Computed values

Calculations on a Sc atom occupying a Si lattice site next to a P atom occupying a Si lattice site in 4H-SiC (4H polytype, charge +1, spin 1/2, on the quasi-cubic site of Si and the quasi-cubic site of Si, about C1 symmetry, nucleus: Si with 4 C at 1.86 to 1.88 Å, 1.86 Å from the atom with the most spin) with HSE06 (remark: the isotropic part lacks core polarization) yield an isotropic hyperfine interaction with the ²⁹Si nucleus of 28.8 MHz and an anisotropic ²⁹Si hyperfine constant b (A∥ = a + 2b) of -1.00 MHz.